Computed values

crystal  symmetry  case  theory  energy relative to the unstrained cell [meV/atom]  mean in-plane stress, positive in tension [GPa]
monoclinic La4AgS7  C2/m  +2.4% biaxial strain in the (010) plane  PBEsol  8.497  2.333